Simulation summary

* SiH3 adsorbed on Si-terminated TaSi2(10-12) precovered with 7.9 Br per nm², slab cell with a surface area of 1.53 nm²: optB88-vdW//rev-vdW-DF2 (remark: the same calculation in rev-vdW-DF2 missed its lab check on clean surfaces; the surface itself rearranges; an adsorbed state may be short-lived; the layer has a lower arrangement that the search missed; may include a further rebuilding of the surface) formation energy relative to SiH4(g) and H2(g) 0.60 eV, ΔE_ads relative to the clean surface (positive = weaker adsorption) 1.42 eV
* O_i in a-In-Ga-Zn-O (In:Ga:Zn = 1:3:2), at a site where it rests at charge 0 as a peroxide ion, with O bonded to Ga at 1.94 Å, Ga at 2.12 Å, and O bonded to Zn at 2.02 Å, Ga at 2.16 Å, Zn at 2.19 Å, Fermi level at the conduction band minimum, against ½O2: DFT-HSE06 (remark: a learned potential made the glass; not checked against measurements, and a related check on crystals missed; one site in one model) charged-state formation energy (q = 0) 0.97 eV, charged-state formation energy (q = -2) -2.47 eV
* C2H5 adsorbed on Ru(0001) precovered with 1.9 (EtCp) per nm², 1.59 nm² cell: RPBE//rev-vdW-DF2 (remark: the same calculation in rev-vdW-DF2 missed its lab check on clean surfaces) formation energy relative to CH4(g) and H2(g) 2.24 eV
* adsorbed SiH3 on the Ni-terminated δ-phase Ni2Si(100) slab (lattice parameters b < a < c) with a preadsorbed Cl coverage of 5.7 nm⁻², slab cell with a surface area of 1.05 nm²: optB88-vdW//rev-vdW-DF2 (remark: the same calculation in rev-vdW-DF2 missed its lab check on clean surfaces) formation energy relative to SiH4(g) and H2(g) -1.21 eV, ΔE_ads relative to the clean surface (positive = weaker adsorption) 0.42 eV
* vacant Si site near the boundary between Si3N4 and a Si(111) substrate, 4.6 Å past interface 1 into silicon, position bonded to 4 Si, electron chemical potential at the Si VBM, atomic chemical potential from Si: DFT-r2SCAN (remark: one site in one model; a nearby site is lower; a lower state of another sort isn't counted; not converged with the cell's size; not checked against measurements) ΔH_f (q = -2) 5.21 eV
* AlF2 adsorbed on Al-terminated Al3Ta(110) precovered with 8.6 C per nm², 1.4 nm² cell: r²SCAN+rVV10//rev-vdW-DF2 (remark: the same calculation in rev-vdW-DF2 missed its lab check on clean surfaces; the surface itself rearranges; the layer rearranges into a lower form than its reference; the layer has a lower arrangement that the search missed; may include a further rebuilding of the surface) formation energy relative to Al(s), HF(g) and H2(g) -4.94 eV
* SiH2CH3/CoSi(100) adsorption system (Co/Si-terminated, 3.4 CO/nm² preadsorbed), slab cell with a surface area of 1.17 nm²: r²SCAN+rVV10//rev-vdW-DF2 (remark: the same calculation in rev-vdW-DF2 missed its lab check on clean surfaces; the slab's lower magnetic state isn't used) ΔE_f (vs. CH4(g), SiH4(g), H2(g)) -1.34 eV, ΔE_ads relative to the clean surface (positive = weaker adsorption) -0.09 eV
* CH3N(CH2)CH3 adsorbed on Al-terminated NiAl(100): RPBE//rev-vdW-DF2 (remark: the same calculation in rev-vdW-DF2 missed its lab check) ΔE_f (vs. CH4(g), NH3(g), H2(g)) 2.68 eV
* O vacancy near the interface of nitrided SiO2 on 4H-SiC(11-20), 3.4 Å into the amorphous SiO2 from interface 1, at a site bonded to 2 Si, Fermi level at the VBM of 4H-SiC, against O2 molecules: DFT-r2SCAN (remark: one site in one model; not checked against measurements) ΔH_f (q = +2) 7.38 eV, ΔH_f (q = +1) 7.05 eV, ΔH_f (q = 0) 5.82 eV
* near-interface O vacancy in a-SiO2/β-Ga2O3(010), 3.1 Å into the amorphous SiO2 from interface 1, at a site bonded to 2 Si, Fermi level at the VBM of β-Ga2O3, against O2 molecules: DFT-r2SCAN (remark: one site in one model; not checked against measurements) ΔH_f (q = 0) 5.21 eV
* CH2OH adsorbed on Ir(111) already carrying 2.9 PF3 adsorbates per square nanometre, slab cell with a surface area of 1.03 nm²: rev-vdW-DF2 (remark: this method missed its lab check on clean surfaces) ΔE_f (vs. CH4(g), H2O(g), H2(g)) 0.70 eV, ΔE_ads relative to the clean surface (positive = weaker adsorption) -0.04 eV
* atomic Ir adsorbed on Al/Ir-terminated IrAl(110) precovered with 4.9 AlCl per nm², 1.02 nm² cell: optB88-vdW//rev-vdW-DF2 (remark: the same calculation in rev-vdW-DF2 missed its lab check on clean surfaces; the layer rearranges into a higher form than its reference, and a lower one may exist) formation energy relative to Ir(s) -0.24 eV, ΔE_ads relative to the clean surface (positive = weaker adsorption) -1.79 eV
* Al(Me-amd) adsorbed on Al/Cu-terminated θ-CuAl2(101), Me-amd: N,N'-dimethylacetamidinate: r²SCAN+rVV10//rev-vdW-DF2 (remark: the same calculation in rev-vdW-DF2 missed its lab check) E_form using solid Al and CH4, NH3 and H2 gases as references 2.98 eV
* Ti(N(CH3)2)2Cl adsorbed on Si/Ti-terminated C54-TiSi2(131) (axes a < b < c): optB88-vdW//rev-vdW-DF2 (remark: the same calculation in rev-vdW-DF2 missed its lab check) formation energy w.r.t. Ti(s) + CH4(g) + NH3(g) + HCl(g) + H2(g) -2.47 eV
* near-interfacial As vacancy in the HfO2/InAs(001) heterostructure (In-terminated substrate), 5.0 Å into the InAs from interface 1, the upper cation-terminated (001) face of InAs against HfO2, at a site bonded to 4 In, Fermi level at the VBM of InAs, against grey As: DFT-HSE06 (remark: one site in one model; not checked against measurements) ΔH_f (q = +3) 1.95 eV, ΔH_f (q = +2) 2.29 eV, ΔH_f (q = +1) 2.02 eV, ΔH_f (q = 0) 2.83 eV, ΔH_f (q = -1) 3.35 eV, ΔH_f (q = -2) 4.45 eV
* CH2CHCH2 adsorbed on Si-terminated PtSi(011) (axes b < a < c) precovered with 15.8 Si per nm², slab cell with a surface area of 1.58 nm²: rev-vdW-DF2 (remark: this method missed its lab check on clean surfaces; the surface itself rearranges; the search may have missed a lower arrangement of the layer) formation energy relative to CH4(g) and H2(g) 1.75 eV, ΔE_ads relative to the clean surface (positive = weaker adsorption) 0.04 eV
* SiH3 adsorbed on Si-terminated Mo3Si(110) precovered with 8.9 Cl per nm², 1.35 nm² cell: r²SCAN+rVV10//rev-vdW-DF2 (remark: the same calculation in rev-vdW-DF2 missed its lab check on clean surfaces; the layer rearranges into a higher form than its reference, and a lower one may exist) formation energy relative to SiH4(g) and H2(g) 0.60 eV, ΔE_ads relative to the clean surface (positive = weaker adsorption) 1.91 eV
* an N vacancy near the interface of SiO2 on Si3N4 (model 2), 2.2 Å into the amorphous Si3N4 from interface 2, at a site bonded to 3 Si, Fermi level at the VBM of amorphous Si3N4, against N2 molecules: DFT-r2SCAN (remark: one site in one model; not converged with the cell's size; not checked against measurements) ΔH_f (q = +3) -0.13 eV, ΔH_f (q = +2) 1.64 eV
* Si(CH3)2(CHCH2) adsorbed on Al/Cu-terminated η2-CuAl(001) (axes b < c < a): RPBE//rev-vdW-DF2 (remark: the same calculation in rev-vdW-DF2 missed its lab check) ΔE_f (vs. CH4(g), SiH4(g), H2(g)) 2.71 eV
* cyclo[CH(SiCl2)CHCHCHCH]* on Si/Ti-terminated Ti5Si3(0001): rev-vdW-DF2 (remark: this method missed its lab check; the program warned about an electronic state; some starts fell apart, so it may be short-lived) ΔE_f [HCl(g)/SiH4(g)/CH4(g)/H2(g) reference] 1.12 eV
* O_i in a-In-Ga-Zn-O (In:Ga:Zn = 1:3:6), site in which it sits as a peroxide ion with charge 0, the two O atoms having Zn neighbours at 1.92, 1.95, 2.24 Å and at 1.98, 2.10 Å respectively, Fermi level at E_CBM, μ_O = ½E_tot(O2): DFT-HSE06 (remark: a learned potential made the glass; not checked against measurements, and a related check on crystals missed; one site in one model; includes a lasting rearrangement of the glass) charged-state formation energy (q = -2) -1.67 eV
* HfNF3 adsorbed on Hf/N-terminated HfN(100): RPBE//rev-vdW-DF2 (remark: the same calculation in rev-vdW-DF2 missed its lab check) E_form using solid Hf and HF, NH3 and H2 gases as references -7.02 eV
* substitutional Cl at the O site in a-InGaZnO with In:Ga:Zn = 1:4:1, site-averaged, E_F at the CBM, relative to ½Cl2 and ½O2: DFT-HSE06 (remark: a learned potential made the glass; not checked against measurements; some of its traps are shallow in r2SCAN, and may ionise in a larger cell) charged-state formation energy (q = -1) 3.31 eV
* O interstitial in amorphous Ga-Zn-O (Ga:Zn = 1:1), at a site where it rests at charge 0 as a peroxide ion, with O bonded to Zn at 1.96 Å, Zn at 2.07 Å, and O bonded to Zn at 2.03 Å, Zn at 2.16 Å, Zn at 2.19 Å, Zn at 2.42 Å, Fermi level at the conduction band minimum, against ½O2: DFT-r2SCAN (remark: a learned potential made the glass; not checked against measurements, and a related check on crystals missed; one site in one model; may include the glass's own relaxation) charged-state formation energy (q = 0) 0.72 eV, charged-state formation energy (q = -2) -2.04 eV